DFT results

* TaRh2 (#141): DFT-r2SCAN D(E) averaged from about 0.4 eV below to about 0.4 eV above EF 0.537 states/eV per atom, energy per atom referenced to the Pnma structure -13.42 meV per atom
* 4Hb-TaS2 (P63/mmc), +1.5% biaxial strain in the (0001) plane, other dimensions held: DFT (LDA) D(E) averaged from about 0.4 eV below to about 0.4 eV above EF 0.550 states/eV per atom
* In4Sn4Bi3Sb (#215), 2 GPa: DFT-HSE06 (remark: doubtful) D(E) averaged from about 0.4 eV below to about 0.4 eV above EF 0.235 states/eV per atom
* Cu2MnSbS4 (#42), 120° spin spiral: WC D(E) averaged from about 0.4 eV below to about 0.4 eV above EF 0.425 states/eV per atom, largest single-site spin moment (m_max) 3.394 μB
* Fe2Co5Ni5 (#12), (010) biaxial strain, ε = -1%: DFT-HSE06 D(E) averaged from about 0.4 eV below to about 0.4 eV above EF 0.283 states/eV per atom, spin polarization near EF -27.74 %, largest single-site spin moment (m_max) 3.318 μB
* Hg3Mn3Se2Te4 (P3m1): TASK D(E) averaged from about 0.4 eV below to about 0.4 eV above EF 0.035 states/eV per atom, spin polarization near EF 63.55 %, largest single-site spin moment (m_max) 4.575 μB
* Sb5Ga3N4As4 (#160): DFT-PBEsol D(E) averaged from about 0.4 eV below to about 0.4 eV above EF 0.261 states/eV per atom
* Ti2Pt3S4Se6 (#156): vdW-DF-cx D(E) averaged from about 0.4 eV below to about 0.4 eV above EF 0.313 states/eV per atom
* Cu4As6N12O (#217): DFT-r2SCAN D(E) averaged from about 0.4 eV below to about 0.4 eV above EF 0.476 states/eV per atom, spin polarization near EF -63.50 %, largest single-site spin moment (m_max) 0.545 μB
* Ru2Ir9Co (#123), (001) biaxial strain, ε = -2.4%: PBEsol+SOC D(E) averaged from about 0.4 eV below to about 0.4 eV above EF 0.964 states/eV per atom, maximum absolute local orbital moment 0.018 μB
* TiNbAu8Ag2 (#123): DFT-PBEsol D(E) averaged from about 0.4 eV below to about 0.4 eV above EF 0.541 states/eV per atom, spin polarization near EF -0.86 %
* NiSe2 (#61), fixed PdSe2 cell: BLYP D(E) averaged from about 0.4 eV below to about 0.4 eV above EF 0.765 states/eV per atom
* Ag5SbO4S (P4/nmm): DFT-PBEsol D(E) averaged from about 0.4 eV below to about 0.4 eV above EF 0.141 states/eV per atom
* SrPt4O8 (R-3m): DFT-r2SCAN (remark: doubtful: the cells may be in different spin or electronic states, so their differences needn't come from the stated change) D(E) averaged from about 0.4 eV below to about 0.4 eV above EF 0.685 states/eV per atom
* Sn4Si3 (#160), (0001) biaxial strain, ε = +2%: DFT-r2SCAN D(E) averaged from about 0.4 eV below to about 0.4 eV above EF 0.073 states/eV per atom, strain energy 8.340 meV per atom, average in-plane stress (σxx + σyy)/2 (tensile > 0) 2.312 GPa
* V3GaC2 (#194): DFT-HSE06 D(E) averaged from about 0.4 eV below to about 0.4 eV above EF 0.342 states/eV per atom
* Sb3AsS3 (#166), (0001) biaxial strain, ε = +1.5%: DFT (LDA) D(E) averaged from about 0.4 eV below to about 0.4 eV above EF 0.106 states/eV per atom
* Ti4RuFe3 (#139), (001) biaxial strain, ε = -0.75%: BLYP D(E) averaged from about 0.4 eV below to about 0.4 eV above EF 0.510 states/eV per atom
* CaPbCu4O6 (Pmm2): DFT-PBEsol D(E) averaged from about 0.4 eV below to about 0.4 eV above EF 0.312 states/eV per atom
* ordered TiPtSe2.5Te1.5 (#6): rev-vdW-DF2 D(E) averaged from about 0.4 eV below to about 0.4 eV above EF 0.315 states/eV per atom
* MgV5O12 (#5): SOGGA D(E) averaged from about 0.4 eV below to about 0.4 eV above EF 0.363 states/eV per atom, spin polarization near EF 49.26 %, largest single-site spin moment (m_max) 1.835 μB
* ordered TaMo0.5W0.5SiC3 (#8), (001) biaxial strain, ε = +2.4%: LDA+SOC D(E) averaged from about 0.4 eV below to about 0.4 eV above EF 0.453 states/eV per atom
* Y2FeC (#71), ferromagnetic (001) sheets with alternating magnetization: DFT-r2SCAN D(E) averaged from about 0.4 eV below to about 0.4 eV above EF 0.698 states/eV per atom, largest single-site spin moment (m_max) 1.483 μB, energy relative to the ferromagnetically initialized state 88.74 meV per Fe atom
* Ti12CO3N2 (#35): HSE03 D(E) averaged from about 0.4 eV below to about 0.4 eV above EF 0.423 states/eV per atom
* Au5Co (#65), ferromagnetic (110) sheets with alternating magnetization: DFT-PBEsol D(E) averaged from about 0.4 eV below to about 0.4 eV above EF 0.880 states/eV per atom, largest single-site spin moment (m_max) 1.775 μB, energy difference ΔE relative to the calculation started from ferromagnetic (FM) order -1.37 meV per Co atom
* Ta3ReS8 (#187): r2SCAN+D3(BJ) D(E) averaged from about 0.4 eV below to about 0.4 eV above EF 0.581 states/eV per atom
* P (#205), 4.5 GPa: DFT (LDA) (remark: doubtful) D(E) averaged from about 0.4 eV below to about 0.4 eV above EF 0.337 states/eV per atom
* BaCa3Au6Cu2 (R3m): DFT-PBEsol D(E) averaged from about 0.4 eV below to about 0.4 eV above EF 0.536 states/eV per atom
* MnIn12 (#204), 1 GPa: LDA (VWN) D(E) averaged from about 0.4 eV below to about 0.4 eV above EF 0.530 states/eV per atom, spin polarization near EF -19.58 %, largest single-site spin moment (m_max) 3.611 μB
* monoclinic W18O49, (001) biaxial strain, ε = +0.75%: r2SCAN+SOC D(E) averaged from about 0.4 eV below to about 0.4 eV above EF 0.187 states/eV per atom, strain energy 2.239 meV per atom, average in-plane stress (σxx + σyy)/2 (tensile > 0) 3.635 GPa
* D024 TiPt3 (#194), (0001) biaxial strain, ε∥ = +2%, ε⊥ = 0: DFT-PBEsol (remark: doubtful: the average over energy may be far from the value at the Fermi level itself, and can even change the other way) D(E) averaged from about 0.4 eV below to about 0.4 eV above EF 0.591 states/eV per atom
* Zr3Ni4Ge4 (#71), (001) biaxial strain, ε∥ = +2.4%, ε⊥ = 0: DFT-PBEsol D(E) averaged from about 0.4 eV below to about 0.4 eV above EF 0.459 states/eV per atom, strain energy 19.51 meV per atom, average in-plane stress (σxx + σyy)/2 (tensile > 0) 8.536 GPa